First-principles data

OH-terminated α-cristobalite SiO₂(101) with 4.9 single Si-OH groups per nm², band of the O-H stretch of OH bonded to Y (one mode per cell) at the reacting site before the step Y-O-H* + HfCl4 → Y-O-HfCl3* + HCl (earlier: YCp3 binds at O-H and loses Cp as CpH, then H2O replaces the grafted group's Cp with OH, releasing CpH (twice)), 1.6 nm² cell; r²SCAN+rVV10 (remark: not checked against measurements; one OH had gained or lost an atom beforehand, which the equation doesn't show; noisy force constants); infrared band strength per cell for out-of-plane polarisation: 72 km/mol